Within N12, Nb2CoAl3 (space group R-3m, #166) is found to have an elastic modulus C33 of 339.2 GPa, an elastic modulus C44 of 134.0 GPa, a Poisson's ratio νH in the Hill approximation of 0.198, a longitudinal sound speed in the polycrystalline material of 7.580 km s⁻¹, a vt (polycrystal) of 4.653 km s⁻¹ and a θD from the mean sound velocity of 629.5 K.
Within HSE, RuPt4Zn (space group P4/mmm, #123) is found to have an elastic modulus C33 of 344.3 GPa, an elastic modulus C44 of 110.8 GPa, a Poisson's ratio νH in the Hill approximation of 0.315, a longitudinal sound speed in the polycrystalline material of 4.675 km s⁻¹, a vt (polycrystal) of 2.428 km s⁻¹ and a θD from the mean sound velocity of 331.7 K.
BaHgP (space group P6_3/mmc, #194) was studied in LDA, where its elastic modulus C33 equals 80.11 GPa, its elastic modulus C44 equals 37.60 GPa, its Poisson's ratio νH in the Hill approximation equals 0.334, its longitudinal sound speed in the polycrystalline material equals 3.440 km s⁻¹, its vt (polycrystal) equals 1.718 km s⁻¹ and its θD from the mean sound velocity equals 194.7 K.
In4B2Sb3As3 (space group P-4m2, #115) was studied in GGA-PBEsol, where its elastic modulus C33 equals 89.03 GPa, its elastic modulus C44 equals 30.77 GPa, its Poisson's ratio νH in the Hill approximation equals 0.324, its empirical-model Hv equals 3.685 GPa, its longitudinal sound speed in the polycrystalline material equals 4.007 km s⁻¹ and its vt (polycrystal) equals 2.044 km s⁻¹.
Within GGA-PBEsol, Ba4Al (space group I4/m, #87) is found to have an elastic modulus C33 of 30.28 GPa, an elastic modulus C44 of 11.79 GPa and a Poisson's ratio νH in the Hill approximation of 0.216.
Pt2CoAl3 (space group P4/mmm, #123) was studied in GGA-PBEsol, where its elastic modulus C33 equals 246.8 GPa, its elastic modulus C44 equals 91.63 GPa, its Poisson's ratio νH in the Hill approximation equals 0.341, its longitudinal sound speed in the polycrystalline material equals 5.190 km s⁻¹, its vt (polycrystal) equals 2.547 km s⁻¹ and its θD from the mean sound velocity equals 359.8 K.
Within r²SCAN, HfNi4Zn2Ge (space group P4/mmm) is found to have an elastic modulus C33 of 193.9 GPa, an elastic modulus C44 of 85.51 GPa, a Poisson's ratio νH in the Hill approximation of 0.355, a longitudinal sound speed in the polycrystalline material of 4.913 km s⁻¹, a vt (polycrystal) of 2.331 km s⁻¹ and a θD from the mean sound velocity of 334.0 K.
Within r²SCAN, Sc3PdNi2 (space group P4/mmm, #123) is found to have an elastic modulus C33 of 166.8 GPa, an elastic modulus C44 of 47.40 GPa, a Poisson's ratio νH in the Hill approximation of 0.336, a longitudinal sound speed in the polycrystalline material of 5.386 km s⁻¹, a vt (polycrystal) of 2.679 km s⁻¹ and a θD from the mean sound velocity of 352.7 K.
Within HSE, BaCaBi (space group P4/nmm) is found to have an elastic modulus C33 of 34.64 GPa, an elastic modulus C44 of 5.27 GPa, a Poisson's ratio νH in the Hill approximation of 0.292, a longitudinal sound speed in the polycrystalline material of 2.588 km s⁻¹, a vt (polycrystal) of 1.402 km s⁻¹ and a θD from the mean sound velocity of 136.5 K.
ordered Rb0.5K2.5As (space group P3m1, #156) was studied in r²SCAN, where its elastic modulus C33 equals 31.25 GPa, its elastic modulus C44 equals 5.20 GPa, its Poisson's ratio νH in the Hill approximation equals 0.285, its longitudinal sound speed in the polycrystalline material equals 3.202 km s⁻¹, its vt (polycrystal) equals 1.756 km s⁻¹ and its θD from the mean sound velocity equals 173.2 K.
Within GGA-PBEsol, LaPd3Ni2 (space group P6/mmm, #191) is found to have an elastic modulus C33 of 257.6 GPa, an elastic modulus C44 of 65.95 GPa, a Poisson's ratio νH in the Hill approximation of 0.323, a longitudinal sound speed in the polycrystalline material of 4.897 km s⁻¹, a vt (polycrystal) of 2.503 km s⁻¹ and a θD from the mean sound velocity of 329.4 K.
Sc2Co3Fe (space group P6_3/mmc, #194) was studied in GGA-PBEsol, where its elastic modulus C33 equals 250.9 GPa, its elastic modulus C44 equals 48.91 GPa, its highest spin moment of any atom equals 1.985 Bohr magnetons, its Poisson's ratio νH in the Hill approximation equals 0.328, its longitudinal sound speed in the polycrystalline material equals 5.703 km s⁻¹ and its vt (polycrystal) equals 2.883 km s⁻¹.
BaCaAsH (space group P6_3mc, #186) was studied in r²SCAN, where its elastic modulus C33 equals 31.31 GPa, its elastic modulus C44 equals 23.57 GPa, its Poisson's ratio νH in the Hill approximation equals 0.285, its longitudinal sound speed in the polycrystalline material equals 3.826 km s⁻¹, its vt (polycrystal) equals 2.099 km s⁻¹ and its θD from the mean sound velocity equals 228.3 K.
Within LDA, MgSnO2 (space group I4mm, #107) is found to have an elastic modulus C33 of 86.11 GPa, an elastic modulus C44 of 11.26 GPa and a Poisson's ratio νH in the Hill approximation of 0.346.
ordered CaIn0.8Al0.2 (space group P4/mmm, #123) (with the lattice vectors of Ca5Mg4Al) was studied in r²SCAN, where its elastic modulus C33 equals 38.03 GPa, its elastic modulus C44 equals 31.77 GPa, its Poisson's ratio νH in the Hill approximation equals 0.215, its longitudinal sound speed in the polycrystalline material equals 3.714 km s⁻¹, its vt (polycrystal) equals 2.238 km s⁻¹ and its θD from the mean sound velocity equals 236.9 K.
Ti3Co4Pt (space group R-3m, #166) was studied in GGA-PBEsol, where its elastic modulus C33 equals 340.1 GPa, its elastic modulus C44 equals 58.87 GPa, its Poisson's ratio νH in the Hill approximation equals 0.361, its longitudinal sound speed in the polycrystalline material equals 5.669 km s⁻¹, its vt (polycrystal) equals 2.644 km s⁻¹ and its θD from the mean sound velocity equals 382.8 K.
NiRu6Al (space group P4/mmm, #123) (with the lattice vectors of NiCu6Al) was studied in r²SCAN, where its elastic modulus C33 equals 625.5 GPa, its elastic modulus C44 equals 257.8 GPa, its Poisson's ratio νH in the Hill approximation equals 0.358, its longitudinal sound speed in the polycrystalline material equals 7.621 km s⁻¹, its vt (polycrystal) equals 3.583 km s⁻¹ and its θD from the mean sound velocity equals 530.9 K.
Within GGA-PBEsol, Mg2TaO3 (space group P-3m1, #164) is found to have an elastic modulus C33 of 411.9 GPa, an elastic modulus C44 of 133.7 GPa, a Poisson's ratio νH in the Hill approximation of 0.256, a longitudinal sound speed in the polycrystalline material of 6.804 km s⁻¹, a vt (polycrystal) of 3.897 km s⁻¹ and a θD from the mean sound velocity of 605.0 K.
Within HSE, Cu2ScInO4 (space group R-3m, #166) is found to have an elastic modulus C33 of 365.1 GPa, an elastic modulus C44 of 20.13 GPa, a Poisson's ratio νH in the Hill approximation of 0.356, a longitudinal sound speed in the polycrystalline material of 6.080 km s⁻¹, a vt (polycrystal) of 2.878 km s⁻¹ and a θD from the mean sound velocity of 407.4 K.
Ti4C2PSe (space group P-6m2, #187) was studied in r²SCAN, where its elastic modulus C33 equals 366.2 GPa, its elastic modulus C44 equals 161.6 GPa, its Poisson's ratio νH in the Hill approximation equals 0.205, its longitudinal sound speed in the polycrystalline material equals 8.363 km s⁻¹, its vt (polycrystal) equals 5.095 km s⁻¹ and its θD from the mean sound velocity equals 712.6 K.
K2HfTaO6 (space group P4/mmm) was studied in GGA-PBEsol, where its elastic modulus C33 equals 391.1 GPa, its elastic modulus C44 equals 72.34 GPa, its Poisson's ratio νH in the Hill approximation equals 0.257, its longitudinal sound speed in the polycrystalline material equals 6.794 km s⁻¹, its vt (polycrystal) equals 3.883 km s⁻¹ and its θD from the mean sound velocity equals 541.0 K.
Within r²SCAN, Rb2SBr4 (space group I4/mmm) is found to have an elastic modulus C33 of 19.14 GPa, an elastic modulus C44 of 6.75 GPa, a Poisson's ratio νH in the Hill approximation of 0.255, a longitudinal sound speed in the polycrystalline material of 2.435 km s⁻¹, a vt (polycrystal) of 1.396 km s⁻¹ and a θD from the mean sound velocity of 137.6 K.
Ga2Al5P4Bi3 (space group R3m) was studied in r²SCAN, where its elastic modulus C33 equals 133.8 GPa, its elastic modulus C44 equals 30.10 GPa, its Poisson's ratio νH in the Hill approximation equals 0.264, its longitudinal sound speed in the polycrystalline material equals 4.746 km s⁻¹, its vt (polycrystal) equals 2.687 km s⁻¹ and its θD from the mean sound velocity equals 304.3 K.
Within GGA-PBEsol, Sc3Pd2Cu (space group P-3m1, #164) (with the lattice vectors of Sc3Au2Cu) is found to have an elastic modulus C33 of 139.2 GPa, an elastic modulus C44 of 32.18 GPa, a Poisson's ratio νH in the Hill approximation of 0.328, a longitudinal sound speed in the polycrystalline material of 4.636 km s⁻¹, a vt (polycrystal) of 2.346 km s⁻¹ and a θD from the mean sound velocity of 297.6 K.